Compound & Space group & Case & Method & Remark & Result \\
\hline
cubic SiC (3C, F-43m) with 6.25% of the carbon atoms replaced by arsenic (3.0×10²¹ cm⁻³) & - & periodic array of neutral dopants, at the undoped r2SCAN lattice, no spin-orbit coupling & r2SCAN meta-GGA & not checked against measurements & Fermi energy above the conduction band edge for jellium doping of the pure host to the same electron density 0.963 eV \\
Pca2₁ HfO2 with 3.12% Pb on cation sites, compensated by vacancies on 1.56% of O sites & - & stress-free, one quasi-random Hf31PbO63 cell & HSE06 hybrid DFT & - & tr(ε^S)/3 (static, relative) 21.4; low-frequency dielectric constant along [100], the long axis, at constant strain 19.2; static dielectric tensor component ε22 at constant strain 22.4; ε33^S (static, polar axis c) 22.6 \\
RhAl (rhodium aluminide) & Pm-3m & F interstitial (F_i), under 1 bar each of HF and H2, if no compound forms & r2SCAN meta-GGA & not checked against measurements & log10 of the equilibrium concentration of dissolved F in atoms per host atom at 100 °C -53.4; log10 of the equilibrium concentration of dissolved F in atoms per host atom at 400 °C -31.6; log10 of the equilibrium concentration of dissolved F in atoms per host atom at 800 °C -21.4 \\
reaction 2 RuCp2(g) + 3 SiH4(g) → Ru2Si3(s) + 2 CpH(g) + 5 C2H4(g) & - & - & rev-vdW-DF2 & this method missed its lab check, putting depositions too far uphill & ΔEel for the reaction -3.77 eV; free energy change of the reaction at 200 °C, 1 bar of each gas -5.06 eV; free energy change of the reaction at 300 °C, 1 bar of each gas -5.47 eV; free energy change of the reaction at 400 °C, 1 bar of each gas -5.86 eV \\